Calculated properties

CdYCsCl6 [P312] by vdW-DF3-opt2 -> formation energy from the elements -2.03 eV/atom
Mg2SrF6 [P-31m] by PET-MAD-S 1.6+D3(BJ) (machine-learned potential) -> formation energy from the elements -4.00 eV/atom